Crystal, Method, Electron effective mass m* [m_e]
α-cristobalite GeO2, GGA-PBEsol, 0.43